Computed values

Q: What does RPBE ΔSCF on r2SCAN+rVV10 geometries give for an F atom (in F4Mo; bonded to Mo, and to Ta of the surface; one of 4 alike) of reacted MoF6 (split into F4Mo (on Ta) and 2 × F (on Ta)) on clean (110) surface of tantalum (0.81 nm⁻² coverage) (remark: its lab check passed, but had no case like this; other products may be lower)?
A: The core-level F 1s binding energy (from the Fermi level, calibrated to one measured line) is 684.55 eV.

Q: What does B2GP-PLYP-D3(BJ)//ωB97X-D3(BJ) give for the gas-phase dissociative ionization e⁻ + Hf(vinyl)(NMe2)3 → Hf(vinyl)(NMe2)2⁺ + NMe2 + 2 e⁻ (remark: not checked against measurements)?
A: The thermochemical threshold energy at 0 K is 9.62 eV.